formula & symmetry & system & theory & remark & result \\
\hline
HfO$_7$TiY$_2$ & Cm & - & MACE-MPA-0 (machine-learned potential) & - & cell volume per atom 13.0 Å3/atom \\
ordered Hf$_{0.5}$Zr$_{0.5}$O$_2$ & Pmmn & (001) plane strained biaxially by +1.5% & GW (G0W0 from PBEsol) & - & calculated direct band gap 5.714 eV \\
ordered Ga$_{0.5}$Al$_{0.5}$N & Cm & - & DFT-LDA & - & cell volume per atom 10.7 Å3/atom \\
ordered Cd$_{0.8}$Zn$_{0.2}$Se$_{0.8}$Te$_{0.2}$ & R3m & -2% [0001] uniaxial strain & DFT (PBE) & doubtful: the gap is so narrow that the bands may be crossed or inverted & calculated direct band gap 0.047 eV \\